Calculations on BiSb (R3m) with optB86b-vdW yield an atomic volume of 33.4 A^3/atom.

With r2SCAN, we obtain for chalcostibite CuSbS₂ (Pnma) (at 2 GPa) a maximum distance from Cu to its first-shell neighbors of 2.292 Å and a volume change of -3.619 %.

With r2SCAN, we obtain for Mo₃N (P6₃22) (in the unit cell of Ti₃N) a mean density of states in a window of roughly ±0.2 eV centred on EF of 0.673 states/eV per atom.

Calculations on TaHf₃O (Pm3̄m) (uniaxially strained by +4.5% along [110], zero transverse strain) with PET-OMat-S (machine-learned potential) (remark: without LO-TO splitting) yield a maximum zone-center phonon frequency (no LO-TO splitting) of 448 cm-1.

With PBEsol, we obtain for SnCa₂F₈ (C2/m) ([010], [001] shear strain component = +1.5%) (remark: without LO-TO splitting) a maximum zone-center phonon frequency (no LO-TO splitting) of 604 cm-1.

With r2SCAN, we obtain for PbCdBe₂Se₄ (I4̄) (remark: without LO-TO splitting) a maximum zone-center phonon frequency (no LO-TO splitting) of 461 cm-1.

With r2SCAN, we obtain for cubic AlN (F4̄3m) (uniaxially strained by -1.5% along [111], zero transverse strain) a strain energy of 3.735 meV/atom and a uniaxial stress (tension positive) of -7.315 GPa.

Calculations on CdLa₂O₂ (I4/mmm) (in the unit cell of La₂ZnO₂) with PBEsol (remark: without LO-TO splitting) yield a maximum zone-center phonon frequency (no LO-TO splitting) of 401 cm-1.

With HSE06, we obtain for L12 Ru₃Nb a mean density of states in a window of roughly ±0.2 eV centred on EF of 0.871 states/eV per atom and an average Fermi velocity of 6.099 10⁵ m/s.

With PBEsol, we obtain for SnCdPAs (I2₁2₁2₁) (-2% isotropic strain within the (100) plane) (remark: without LO-TO splitting) a maximum zone-center phonon frequency (no LO-TO splitting) of 325 cm-1.

Calculations on ScNbO4 (C2/m) with PBEsol (remark: without LO-TO splitting) yield a maximum zone-center phonon frequency (no LO-TO splitting) of 850 cm-1.

Calculations on MgZn2CdTe2Se2 (Pm) with r2SCAN yield an electron band mass of 0.15 mₑ.

With PET-OMat-S+D3(BJ) (machine-learned potential), we obtain for BiSnSe₃ (R3̄) (remark: without LO-TO splitting) a maximum zone-center phonon frequency (no LO-TO splitting) of 225 cm-1.

With PBEsol+DMFT, we obtain for VAl (Cmmm) a largest paramagnetic-state d-shell local moment at long times of 0.256 μB, a largest equal-time local magnetic moment of any d shell of 1.879 μB and a m*/m_band of 1.318.

Calculations on GeSi₅ (Imm2) (+3% uniaxial deformation along [001]) with PBEsol yield an atomic volume of 20.7 A^3/atom.

With PET-OMat-S (machine-learned potential), we obtain for cubic SrF₂ (starting from the orthorhombic Pnma phase) (remark: doubtful: a label or description may not fit the structure that was computed) a ΔE vs. fluorite phase of 0.530 meV/atom.

Calculations on PdCs₂Br₃Cl (Amm2) with EV93 yield an average high-frequency dielectric constant of 2.646 and a directionally averaged long-wavelength refractive index of 1.627.

Calculations on ordered CdGe₀.₅Si₀.₅P₂ (I4̄) (at 3 GPa) with HISS yield a computed direct band gap of 2.250 eV.

With r2SCAN-L, we obtain for Al₂GaTi (I4/mmm) a computed band gap Eg of 0.00 eV.

Calculations on Y₂OSeF₂ (R3̄m) with HSE06 yield a computed band gap Eg of 3.64 eV.

With PBEsol, we obtain for Al₂GaAs₂Sb (I4̄m2) (remark: doubtful) an average high-frequency dielectric constant of 12.48 and a directionally averaged long-wavelength refractive index of 3.533.

With LDA, we obtain for RhTa (P2/m) a mean density of states in a window of roughly ±0.2 eV centred on EF of 0.948 states/eV per atom.

Calculations on Mo₂YLaN₆ (Pm) (uniaxially strained by +2.4% along [001], zero transverse strain) with HSE06 yield a computed band gap Eg of 2.17 eV.

With rVV10, we obtain for ordered ZrS₀.₂₅Se₁.₇₅ (P3m1) a lowest optical-branch frequency at the BZ center (negative for an imaginary mode) of 17.45 cm-1.

Calculations on Mg₃SSe₂ (Immm) (+2% (001) biaxial strain, out-of-plane dimension fixed) with PBEsol yield a strain energy of 7.657 meV/atom and a mean in-plane stress (negative in compression) of 3.102 GPa.

With PBEsol, we obtain for Pd₅ScSb (P4/mmm) a mean density of states in a window of roughly ±0.2 eV centred on EF of 0.209 states/eV per atom, a G_VRH of 60.05 GPa, a Hill Young's modulus EH of 159.8 GPa, an elastic modulus C11 of 213.7 GPa, an elastic modulus C12 of 119.7 GPa and an elastic modulus C13 of 135.2 GPa.

With PBEsol, we obtain for Hg₅Pb₃S₆Se₂ (P3m1) (remark: without LO-TO splitting) a maximum zone-center phonon frequency (no LO-TO splitting) of 269 cm-1.

With N12, we obtain for Mo₇Ti (P4/mmm) (-3% isotropic strain within the (001) plane) an atomic volume of 14.8 A^3/atom.

With HSE06, we obtain for Pt₄Ti (I4/m) an atomic volume of 15.1 A^3/atom.

With MACE-MPA-0 (machine-learned potential), we obtain for Pt₄IrCo (C2/m) a highest zone-center phonon frequency of the computed cell of 187.8 cm-1 and an enthalpy of mixing ΔH_mix from the Immm end members IrPt₂ and CoPt₂ of -5.484 meV/atom.

With HISS+SOC, we obtain for Ba2ZnWO6 (I4/mmm) (on the lattice of Sr2ZnWO6) a computed direct band gap of 5.580 eV.

With PBEsol, we obtain for ordered Cs₀.₅Na₀.₅MgAs (P4mm) a compression modulus of 22 GPa.